compound	space group	system	functional	adsorption energy of whole N2 in RPBE [eV]
Co₃GaSc₂	P6₃/mmc	(0001)-oriented surface	RPBE	-1.14
Ca2NiCu2	Cmcm	(010) surface	RPBE	-0.30
CuLa₂Ni₂	Cmcm	(010)-oriented surface	RPBE	-0.75
AlLa₂Ni₂	Immm	(011)-oriented surface	RPBE	-1.10